DFT results

Compound  Space group  System  Functional  Remark  Result  expt.
Pb2MgSSe2  Cmc21  on the lattice of MgHg2SSe2  PET-MAD-S 1.6 (machine-learned potential)  -  lowest optical-branch frequency at the BZ center (negative for an imaginary mode) 28.75 cm^-1  -
Al5In2As7  R3m  -  r²SCAN  -  lowest optical-branch frequency at the BZ center (negative for an imaginary mode) 32.14 cm^-1; lattice thermal conductivity (κxx + κyy + κzz)/3 at 300 K 23.35 W/(m K); phonon thermal conductivity κph in the plane normal to c at 300 K 29.09 W/(m K); lattice thermal conductivity parallel to c (300 K) 11.89 W/(m K); average lattice thermal conductivity of the isotopically pure crystal at 300 K 23.38 W/(m K)  -
SrMnF6  R-3m  -  PET-OMat-S (machine-learned potential)  -  lowest optical-branch frequency at the BZ center (negative for an imaginary mode) 61.20 cm^-1  -
ordered LiAl0.5Ga0.5I4  C2  -  PBEsol  -  lowest optical-branch frequency at the BZ center (negative for an imaginary mode) 21.56 cm^-1; ε∞ (isotropic average) 3.798; direction-averaged n(0) 1.949  -
rhombohedral KNbO3  R3m  -1% biaxial strain in the (11-20) plane  PBEsol  -  lowest optical-branch frequency at the BZ center (negative for an imaginary mode) 139.5 cm^-1; ε∞ (isotropic average) 5.640; direction-averaged n(0) 2.375  unstrained KNbO3 (Amm2): electronic permittivity = 4.69, refractive index = 2.33 (at 633 nm)
BiAg3S4  I-42m  -  SevenNet-0 (machine-learned potential)  doubtful: it relaxed to a cell whose proportions differ from the given one's by over 8%  lowest optical-branch frequency at the BZ center (negative for an imaginary mode) 25.87 cm^-1  -
NiPtCu8  P4/m  +1.6% biaxial strain in the (001) plane  EAM (force field)  -  lowest optical-branch frequency at the BZ center (negative for an imaginary mode) 103.7 cm^-1  -
PbSb2S4  R-3m  -  rVV10  -  lowest optical-branch frequency at the BZ center (negative for an imaginary mode) 33.14 cm^-1  -
Na2MgSiSe4  I-42m  on the lattice of MgAg2SiSe4  r²SCAN  -  lowest optical-branch frequency at the BZ center (negative for an imaginary mode) 44.46 cm^-1  -
Ti2CoAl3  R-3m  at 4 GPa  SevenNet-l3i5 (machine-learned potential)  -  lowest optical-branch frequency at the BZ center (negative for an imaginary mode) 60.69 cm^-1  -
CrSc2N3  I4/mmm  on the lattice of Sc2TiN3  SevenNet-l3i5 (machine-learned potential)  -  lowest optical-branch frequency at the BZ center (negative for an imaginary mode) -150.9 cm^-1  -
YHBrI  P63mc  -2% uniaxial strain along [0001]  HSE06+D3  -  lowest optical-branch frequency at the BZ center (negative for an imaginary mode) 13.99 cm^-1  -
BaSi2  P6/mmm  -1% biaxial strain in the (11-20) plane  HSE06  -  lowest optical-branch frequency at the BZ center (negative for an imaginary mode) -102.9 cm^-1  -
ordered HgSe0.8Te0.2  R3m  -  PET-OMat-S (machine-learned potential)  -  lowest optical-branch frequency at the BZ center (negative for an imaginary mode) 16.70 cm^-1  -
ZnTa3B8  P6/mmm  -  PBEsol  -  lowest optical-branch frequency at the BZ center (negative for an imaginary mode) -78.89 cm^-1  -
Zr4PdLi  P4/mmm  -  r²SCAN  -  lowest optical-branch frequency at the BZ center (negative for an imaginary mode) 70.60 cm^-1  -